Computed values

diniobium pentoxide (space group P-1, no. 2), Ga at the Nb position, 1-in-8 replacement; r²SCAN; total magnetic moment per cell 2 μ_B; largest local magnetic moment (spin contribution) 0.992 μ_B
CuTl2PbN6O12 (space group Fmmm); PBEsol (remark: doubtful); density of states N(E) averaged over approximately EF ± 0.4 eV 0.169 states/eV per atom
MoPtPdNi (space group P4mm); LDA; density of states N(E) averaged over approximately EF ± 0.4 eV 0.889 states/eV per atom
SrCaZn2O4 (space group Pmn21, no. 31); PBEsol; ΔE_mix vs. Pnma SrZnO2 and Pnma CaZnO2 13.01 meV per atom
SrAuCuSi2 (space group I-4m2, no. 119), (1 0 0) facet, 8.5 Å thick; r²SCAN; computed band gap 0.00 eV
TiCuGeSi (space group P4/nmm, no. 129), (1 0 0) facet, 5.4 Å thick; r²SCAN; surface formation energy 1.95 J/m²
Ta5Sb (space group P2/m); r²SCAN; average volume per atom 18.4 Å³/atom
HfZr5B3N2 (space group Cm); MS-B86bl; density of states N(E) averaged over approximately EF ± 0.4 eV 0.406 states/eV per atom